DFT results

We ran DFT-r2SCAN on Zr substituting for Hf in HfTiGe [P31m] (1 in 9) and found that its substitutional energy is -0.22 eV. We ran r²SCAN+D3(BJ)-ATM on a (101̄0) slab of SnLiS₂ [R3̄m] (film thickness 5.4 Å) and found that its N(E) within ~0.2 eV of E_F is 0.103 states/eV per atom. We ran DFT-r2SCAN on Zn at the Ga position (Zn_Ga) in GaBiTeO₆ [P312] (1 out of 6) and found that its unit-cell parameter a is 5.178 Å, its cell length c is 4.967 Å, its average distance from the dopant site to its 6 nearest neighbors is 2.062 Å and its per-atom volume change ΔV/V_0 is -0.282 %. When neutral antisite Mg on the Al sublattice (Mg_Al) in AlInMg [I4mm] (cell size N_atoms = 27) is calculated with DFT-HSE06, the N(E) within ~0.4 eV of E_F is 0.384 states/eV per atom. We ran N12 on Cd₅Zn₃Cs₂P₂As₄ [Fmm2] and found that its atomic volume is 24.8 Å³ per atom. When the (11-20) surface of BaRhTeO6 [P312] (7.8 Å film) is calculated with DFT-r2SCAN, the N(E) within ~0.2 eV of E_F is 0.205 states/eV per atom, the spin polarisation of the electronic states near the Fermi level is -99.91 % and the highest spin moment of any atom is 0.608 Bohr magnetons. We ran HISS on a neutral B interstitial in Zr3Pt2PdZn3 [P31m] (27-atom cell) and found that its N(E) within ~0.4 eV of E_F is 0.420 states/eV per atom. When Al substituting for Ag in Ag3AsO4 [P-43n] (16.7% Al) is calculated with DFT-PBEsol (remark: doubtful: the average over energy may be far from the value at the Fermi level itself, and can even change the other way), the N(E) within ~0.4 eV of E_F is 0.284 states/eV per atom. When InLa₅Te₄ [I4/m] is calculated with DFT (LDA), the N(E) within ~0.4 eV of E_F is 0.477 states/eV per atom. We ran PET-OMAD-S (machine-learned potential) on the (010) surface of TaV5C6 [C2/m] (8.9 Å film) and found that its surface formation energy is 3.23 J/m2. We ran DFT (LDA) on a thin film exposing the (100) face of ZnHgS₂ (~10 Å thick, indexed on the ordered crystal's axes) and found that its electron affinity χ is 4.79 eV. When Cr substituting for Ga in α-Ga2O3 [R-3c] (1 in 16) is calculated with r²SCAN+rVV10, the calculated widest band gap in the vicinity of the Fermi level is 2.446 eV and the calculated HOMO-LUMO energy gap ΔE_HL is 2.446 eV. When undoped Ga2O3 (α, corundum, R-3c) is measured, the band gap is 5.1 eV. We ran DFT-HSE06 on a neutral Hg vacancy in ZrHgS2 [R-3m] (28-atom cell) and found that its calculated widest band gap in the vicinity of the Fermi level is 0.277 eV and its calculated HOMO-LUMO energy gap ΔE_HL is 0.277 eV. When I substituting for Br in Rb2SeBr4 [I4/mmm] (1 in 16) is calculated with DFT-HSE06, the substitutional energy is 0.37 eV. When Al₃Cu₂RhZr₃ [P6̄2m] is calculated with DFT-r2SCAN, the atomic volume is 16.8 Å³ per atom. When a (100) slab of SnNiSb [Pmn2₁] (film thickness 10.3 Å) is calculated with DFT-r2SCAN, the N(E) within ~0.2 eV of E_F is 0.523 states/eV per atom.